Simulation summary

Task: estimate the HSE06 result for monoclinic La2FeSi2 (C2/m).
Answer: calculated band gap 0.00 eV

Task: estimate the r²SCAN result for tetragonal Hf2ZrSn (P4/mmm).
Answer: interband ε2 (3 eV) 15 and interband ε2 (5 eV) 9.4

Q: What does r²SCAN+rVV10 give for triclinic C4H4CuIN2S (P-1)?
A: The mean electron mass is 5.80 electron masses.

Task: estimate the r²SCAN result for La6Pt4Bi (Cmcm).
Answer: states at Fermi level with spin-orbit coupling 0.57 per eV per atom